{"formula": "CaAuIn2", "sg": "#63", "case": "dilute limit of Sn doping", "xc": "DFT-r2SCAN", "remark": "it replaces In", "ΔH_sol at saturation [eV]": 0.14, "volume change ΔV [Å³ per solute atom]": 1.1}
{"formula": "MoN", "sg": "P63/mmc", "case": "dilute Ta solute on Mo's site", "xc": "DFT-r2SCAN", "ΔH_sol at saturation [eV]": -0.32, "volume change ΔV [Å³ per solute atom]": 1.5}
{"formula": "ZrRhSn", "sg": "P-62c", "case": "dilute Mn solute", "xc": "DFT-r2SCAN", "remark": "it replaces Sn", "ΔH_sol at saturation [eV]": 0.38, "volume change ΔV [Å³ per solute atom]": -3.2, "impurity magnetic moment [μ_B]": 4.0}
{"formula": "HfMn6Ge6", "sg": "#191", "case": "dilute limit of P doping", "xc": "DFT-r2SCAN", "remark": "it replaces Ge", "ΔH_sol at saturation [eV]": 0.66, "volume change ΔV [Å³ per solute atom]": -3.6}
{"formula": "BaTiCuAs2", "sg": "#119", "case": "dilute limit of Cr doping", "xc": "DFT-r2SCAN", "remark": "it replaces Ti", "ΔH_sol at saturation [eV]": -0.51, "volume change ΔV [Å³ per solute atom]": 0.5, "impurity magnetic moment [μ_B]": 3.5}
{"formula": "Zr5Te4", "sg": "#87", "case": "dilute limit of Zn doping", "xc": "DFT-r2SCAN", "remark": "it replaces Zr", "ΔH_sol at saturation [eV]": 1.17, "volume change ΔV [Å³ per solute atom]": -7.7}
{"formula": "YMoC2", "sg": "#62", "case": "dilute limit of Se doping", "xc": "DFT-r2SCAN", "remark": "it replaces C", "ΔH_sol at saturation [eV]": 3.33, "volume change ΔV [Å³ per solute atom]": 14.1}
{"formula": "iron monoaluminide", "sg": "#123", "case": "dilute limit of Mn doping", "xc": "DFT-r2SCAN", "remark": "it replaces Fe", "ΔH_sol at saturation [eV]": 0.24, "volume change ΔV [Å³ per solute atom]": 1.9, "impurity magnetic moment [μ_B]": 2.8}
{"formula": "Cu3Al", "sg": "#59", "case": "dilute limit of As doping", "xc": "DFT-r2SCAN", "remark": "it replaces Al", "ΔH_sol at saturation [eV]": 1.01, "volume change ΔV [Å³ per solute atom]": 3.1}
{"formula": "Y3Mg7Ru", "sg": "#194", "case": "dilute limit of Ca doping", "xc": "DFT-r2SCAN", "remark": "it replaces Mg", "ΔH_sol at saturation [eV]": -0.05, "volume change ΔV [Å³ per solute atom]": 12.1}
{"formula": "δ-Sb2Te", "case": "dilute limit of As doping", "xc": "r²SCAN+rVV10", "remark": "it replaces Te", "ΔH_sol at saturation [eV]": -0.06, "volume change ΔV [Å³ per solute atom]": -12.1}
{"formula": "FePd2", "sg": "#139", "case": "dilute limit of Nb doping", "xc": "DFT-r2SCAN", "remark": "it replaces Fe", "ΔH_sol at saturation [eV]": 0.53, "volume change ΔV [Å³ per solute atom]": 4.9, "impurity magnetic moment [μ_B]": -0.5}
{"formula": "LaScSb", "sg": "I4/mmm", "case": "dilute Ni solute", "xc": "r²SCAN+rVV10", "remark": "it replaces Sb", "ΔH_sol at saturation [eV]": 0.88, "volume change ΔV [Å³ per solute atom]": -11.2}
{"formula": "CsCl-type ruthenium monosilicide", "case": "dilute limit of Ga doping", "xc": "DFT-r2SCAN", "remark": "it replaces Si", "ΔH_sol at saturation [eV]": -0.11, "volume change ΔV [Å³ per solute atom]": 1.3}
{"formula": "stannite-type Cu2HgSnSe4", "case": "dilute limit of Ni doping", "xc": "DFT-r2SCAN", "remark": "it replaces Hg", "ΔH_sol at saturation [eV]": 0.44, "volume change ΔV [Å³ per solute atom]": -18.3, "impurity magnetic moment [μ_B]": 1.2}
{"formula": "Ti4GeSi7", "sg": "P-1", "case": "dilute In solute", "xc": "DFT-r2SCAN", "remark": "it replaces Si", "ΔH_sol at saturation [eV]": 1.07, "volume change ΔV [Å³ per solute atom]": 9.5}